formula & system & functional & remark & quadrupole coupling eQVzz/h of ⁹¹Zr [MHz] & field-gradient asymmetry η \\
\hline
baddeleyite (zirconium dioxide) & nearest-neighbor Mg_Zr–Ta_Zr pair, charge -2, spin 1/2, about C1 symmetry, nucleus: Zr with 7 O at 2.06 to 2.28 Å, 3.45 Å from the atom with the most spin & HSE06 & not checked against measurements & -23.5 & 0.14 \\